Simulation summary

Formula  Space group  Method  Result
V₂(OH)₂BrCl  P3m1, #156  r2SCAN+U+rVV10  m*_DOS (electrons) 1.5 m_e; conduction band effective density of states N_c at 300 K 4.7e+19 cm⁻³; energy offset of the next same-spin conduction band 0.25 eV; hole eff. mass 24 m_e; valence-band density-of-states effective mass 16 m_e; effective density of states in the valence band at 300 K 1.5e+21 cm⁻³
Na₂SrMnV₂O₈  P2₁/c, #14  r2SCAN+U  m*_DOS (electrons) 10 m_e; conduction band effective density of states N_c at 300 K 8.3e+20 cm⁻³; energy offset of the next same-spin conduction band 0.00 eV; ΔE from CBM to opposite-spin CBM 0.02 eV; hole eff. mass 5.5 m_e; valence-band density-of-states effective mass 3.2 m_e
Li₂AgBi₃Se₆  C2/m, #12  r²SCAN  m*_DOS (electrons) 0.26 m_e; conduction band effective density of states N_c at 300 K 3.3e+18 cm⁻³; gap to the next-higher conduction band 0.59 eV; hole eff. mass 0.43 m_e; valence-band density-of-states effective mass 1.6 m_e; effective density of states in the valence band at 300 K 5.3e+19 cm⁻³
Na₂UGeO₆  P4₂/m, #84  r²SCAN  m*_DOS (electrons) 38 m_e; conduction band effective density of states N_c at 300 K 5.8e+21 cm⁻³; gap to the next-higher conduction band 0.00 eV; hole eff. mass 5.4 m_e; valence-band density-of-states effective mass 10 m_e; effective density of states in the valence band at 300 K 8.4e+20 cm⁻³
Y₂Pt₂S₇  Fd-3m, #227  r²SCAN  m*_DOS (electrons) 0.84 m_e; conduction band effective density of states N_c at 300 K 1.9e+19 cm⁻³; gap to the next-higher conduction band 0.00 eV; hole eff. mass 0.79 m_e; valence-band density-of-states effective mass 2.4 m_e; effective density of states in the valence band at 300 K 9.2e+19 cm⁻³
CsAg₂Br₃  Cmcm, #63  r2SCAN+rVV10  m*_DOS (electrons) 0.35 m_e; conduction band effective density of states N_c at 300 K 5.2e+18 cm⁻³; gap to the next-higher conduction band 1.64 eV; hole eff. mass 2.4 m_e; valence-band density-of-states effective mass 2.6 m_e; effective density of states in the valence band at 300 K 1.1e+20 cm⁻³
C₁₁H₁₃ClN₂O₂  P2₁, #4  r2SCAN+rVV10  m*_DOS (electrons) 3.9 m_e; conduction band effective density of states N_c at 300 K 2e+20 cm⁻³; gap to the next-higher conduction band 0.00 eV; hole eff. mass 6.5 m_e; valence-band density-of-states effective mass 13 m_e; effective density of states in the valence band at 300 K 1.2e+21 cm⁻³
Na₁₀O₃Cl₄  I4/mmm, #139  r²SCAN  m*_DOS (electrons) 0.40 m_e; conduction band effective density of states N_c at 300 K 6.3e+18 cm⁻³; gap to the next-higher conduction band 0.62 eV; hole eff. mass 6.7 m_e; valence-band density-of-states effective mass 10 m_e; effective density of states in the valence band at 300 K 8.1e+20 cm⁻³
ordered MoTe₀.₅Se₁.₅  P-6m2, #187  r2SCAN+rVV10  m*_DOS (electrons) 2.8 m_e; conduction band effective density of states N_c at 300 K 1.2e+20 cm⁻³; gap to the next-higher conduction band 0.00 eV; hole eff. mass 0.97 m_e; valence-band density-of-states effective mass 2.5 m_e; effective density of states in the valence band at 300 K 9.6e+19 cm⁻³
Ac₂MnInO₆  C2/m, #12  r2SCAN+U  m*_DOS (electrons) 1.6 m_e; conduction band effective density of states N_c at 300 K 5.1e+19 cm⁻³; energy offset of the next same-spin conduction band 3.74 eV; ΔE from CBM to opposite-spin CBM 1.73 eV; hole eff. mass 1.1 m_e; valence-band density-of-states effective mass 0.83 m_e
Cs₂TcI₄Br₂  C2/m, #12  r2SCAN+rVV10  m*_DOS (electrons) 5.0 m_e; conduction band effective density of states N_c at 300 K 2.8e+20 cm⁻³; energy offset of the next same-spin conduction band 0.01 eV; hole eff. mass 1.1 m_e; valence-band density-of-states effective mass 2.2 m_e; effective density of states in the valence band at 300 K 8.3e+19 cm⁻³
Ba₂Mg₂CuP₃  P6₃/mmc, #194  r²SCAN  m*_DOS (electrons) 3.3 m_e; conduction band effective density of states N_c at 300 K 1.5e+20 cm⁻³; gap to the next-higher conduction band 0.00 eV; hole eff. mass 0.51 m_e; valence-band density-of-states effective mass 1.3 m_e; effective density of states in the valence band at 300 K 3.8e+19 cm⁻³
Ag₂ZnSnTeS₃  Cm, #8  r2SCAN+rVV10  m*_DOS (electrons) 0.13 m_e; conduction band effective density of states N_c at 300 K 1.1e+18 cm⁻³; gap to the next-higher conduction band 1.75 eV; hole eff. mass 0.75 m_e; valence-band density-of-states effective mass 3.0 m_e; effective density of states in the valence band at 300 K 1.3e+20 cm⁻³
KCu₂F₅  C2/c, #15  r²SCAN  m*_DOS (electrons) 13 m_e; conduction band effective density of states N_c at 300 K 1.2e+21 cm⁻³; energy offset of the next same-spin conduction band 0.05 eV; hole eff. mass 18 m_e; valence-band density-of-states effective mass 14 m_e; effective density of states in the valence band at 300 K 1.3e+21 cm⁻³
cobalt sulfate  P3₁21, #152  r2SCAN+U  m*_DOS (electrons) 19 m_e; conduction band effective density of states N_c at 300 K 2e+21 cm⁻³; energy offset of the next same-spin conduction band 0.02 eV; hole eff. mass 41 m_e; valence-band density-of-states effective mass 18 m_e; effective density of states in the valence band at 300 K 1.8e+21 cm⁻³
Rb₂TiSe₂S  P-1, #2  r2SCAN+rVV10  m*_DOS (electrons) 10 m_e; conduction band effective density of states N_c at 300 K 8e+20 cm⁻³; gap to the next-higher conduction band 0.73 eV; hole eff. mass 4.5 m_e; valence-band density-of-states effective mass 6.3 m_e; effective density of states in the valence band at 300 K 3.9e+20 cm⁻³
VSiF₆  R-3, #148  r2SCAN+U  m*_DOS (electrons) 5.1 m_e; conduction band effective density of states N_c at 300 K 2.9e+20 cm⁻³; energy offset of the next same-spin conduction band 0.25 eV; ΔE from CBM to opposite-spin CBM 0.60 eV; valence-band density-of-states effective mass 40 m_e; effective density of states in the valence band at 300 K 6.4e+21 cm⁻³
RbK2NaH4  Cmcm  r²SCAN  m*_DOS (electrons) 1.7 m_e; conduction band effective density of states N_c at 300 K 5.4e+19 cm⁻³; gap to the next-higher conduction band 0.45 eV; hole eff. mass 5.4 m_e; valence-band density-of-states effective mass 7.1 m_e; effective density of states in the valence band at 300 K 4.8e+20 cm⁻³
CoMnCrO₄  P4₁22, #91  r2SCAN+U  m*_DOS (electrons) 0.51 m_e; conduction band effective density of states N_c at 300 K 9e+18 cm⁻³; energy offset of the next same-spin conduction band 0.17 eV; ΔE from CBM to opposite-spin CBM 1.71 eV; hole eff. mass 5.6 m_e; valence-band density-of-states effective mass 6.9 m_e
Rb4ThO4  C2/m  r²SCAN  m*_DOS (electrons) 0.69 m_e; conduction band effective density of states N_c at 300 K 1.4e+19 cm⁻³; gap to the next-higher conduction band 2.55 eV; hole eff. mass 4.0 m_e; valence-band density-of-states effective mass 5.8 m_e; effective density of states in the valence band at 300 K 3.5e+20 cm⁻³
Fr₂Zn₂S₃  C2/m, #12  r2SCAN+rVV10  m*_DOS (electrons) 0.24 m_e; conduction band effective density of states N_c at 300 K 3e+18 cm⁻³; gap to the next-higher conduction band 0.97 eV; hole eff. mass 1.7 m_e; valence-band density-of-states effective mass 4.4 m_e; effective density of states in the valence band at 300 K 2.4e+20 cm⁻³
InAlO3  Pnma  r²SCAN  m*_DOS (electrons) 0.30 m_e; conduction band effective density of states N_c at 300 K 4.2e+18 cm⁻³; gap to the next-higher conduction band 2.25 eV; hole eff. mass 3.3 m_e; valence-band density-of-states effective mass 5.1 m_e; effective density of states in the valence band at 300 K 2.9e+20 cm⁻³
Rb₃Ca₂CdF₉  P-3m1, #164  r²SCAN  m*_DOS (electrons) 0.60 m_e; conduction band effective density of states N_c at 300 K 1.2e+19 cm⁻³; gap to the next-higher conduction band 2.55 eV; hole eff. mass 7.2 m_e; valence-band density-of-states effective mass 18 m_e; effective density of states in the valence band at 300 K 2e+21 cm⁻³
potassium tetrabromozincate  P2₁/m, #11  r2SCAN+rVV10  m*_DOS (electrons) 0.39 m_e; conduction band effective density of states N_c at 300 K 6.2e+18 cm⁻³; gap to the next-higher conduction band 1.10 eV; hole eff. mass 1.3 m_e; valence-band density-of-states effective mass 2.8 m_e; effective density of states in the valence band at 300 K 1.2e+20 cm⁻³